Computed values

crystal & case & functional & remark & ¹⁷O C_Q [MHz] \\
\hline
amorphous InGaZnO$_4$ (a-InGaZnO$_4$) & O atom (bonded to 2 In, 1 Ga and 1 Zn; 3.15 Å from the defect) at an O vacancy (charge +2; the missing O was bonded to 1 In and 2 Ga; nearest metals Ga at 1.9 Å, Ga at 2.2 Å, In at 2.3 Å, Zn at 2.8 Å and Zn at 2.9 Å) & HSE06 on r²SCAN geometries & such values missed their lab check; a learned potential made the glass & -1.27 \\